First-principles data

When a Si vacancy near the interface of HfO2/SiO2 on Si(001) (7.2 Å into the Si from interface 1, the upper (001) face of Si against SiO2, at a site bonded to 4 Si) is calculated with HSE06 (remark: one site in one model; a nearby site is lower; a lower state of another sort isn't counted; this method missed its lab check), the energy level above the valence band of silicon for a vertical change of charge state from +1 to 0 is 0.43 eV, the lattice relaxation energy following the vertical +1 → 0 transition is 0.20 eV and the configuration coordinate displacement ΔQ for the +1/0 transition is 6.3 amu^½ Å.